Computed values

[r2SCAN] cubic In3Sn (Fm-3m): In 5s contribution to N(EF) in states per eV per In atom = 0.11, In 5p contribution to N(EF) in states per eV per In atom = 0.30, Sn 5s contribution to N(EF) in states per eV per Sn atom = 0.084, Sn 5p contribution to N(EF) in states per eV per Sn atom = 0.36
[r2SCAN] rhombohedral FeCo6 (R-3): Fe 3d contribution to N(EF) in states per eV per Fe atom = 0.43, Co 3d contribution to N(EF) in states per eV per Co atom = 0.82
[r2SCAN] YAlB4 (Pbam): Y 4d contribution to N(EF) in states per eV per Y atom = 0.27, Al 3p contribution to N(EF) in states per eV per Al atom = 0.047, B 2p contribution to N(EF) in states per eV per B atom = 0.079
[r2SCAN+rVV10] tetragonal AgGe2Te4 (P-42m): Ag 4d contribution to N(EF) in states per eV per Ag atom = 0.070, Ge 4s contribution to N(EF) in states per eV per Ge atom = 0.28, Ge 4p contribution to N(EF) in states per eV per Ge atom = 0.16, Te 5s contribution to N(EF) in states per eV per Te atom = 0.026, Te 5p contribution to N(EF) in states per eV per Te atom = 0.44